Calculated properties

Within RPBE, Si diffusion along the coincidence interface of Rh(111) with N-terminated WC-type TaN(0001) (matched at 16:13 surface cells, rotated by 13.9°, TaN strained by 1.5% and 1.5%) (remark: the same calculation in r2SCAN missed its lab check; an idealized interface) is found to have a relative energy of substitutional Si, referenced to the most stable Si state there of 0.00 eV and an energy of the Si_Rh–V_Rh pair relative to the most stable Si state there of 0.07 eV.